The (001) surface of CoPd2 (space group Immm) (12.1 Å film) was studied in BEEF-vdW, where its theoretical band gap equals 0.00 eV.

The (110) surface of Ba2Ir3O8 (space group C2/m) (11.1 Å film) was studied in HSE06, where its theoretical band gap equals 0.48 eV.

hexagonal Mg$_{3}$Zr$_{4}$ (space group No. 176) was studied in HSE03, where its theoretical band gap equals 0.00 eV.

trigonal HfZr$_{2}$S$_{6}$ (space group No. 162) was studied in LDA, where its theoretical band gap equals 0.76 eV.

Within HSE06, a two-dimensional (2D) nanosheet of rhombohedral CaTlTeI (space group No. 160) (2-layer slab) is found to have a theoretical band gap of 1.11 eV.

a (100)-oriented orthorhombic YGe surface (space group No. 62) (11.8-Å-thick slab) was studied in HSE06, where its theoretical band gap equals 0.00 eV. Measurements on bulk YGe (Cmcm) find a band gap of 0 eV (metallic, no gap).

a (100)-oriented monoclinic ordered Zr$_{1.5}$Ti$_{0.5}$MoN$_{3}$ surface (space group No. 12) (15.5-Å-thick slab) was studied in r2SCAN, where its theoretical band gap equals 0.00 eV.

Within PBEsol, a (100)-oriented orthorhombic ordered AlAs$_{0.2}$Sb$_{0.8}$ surface (space group No. 44) (6.4-Å-thick slab) is found to have a theoretical band gap of 0.00 eV.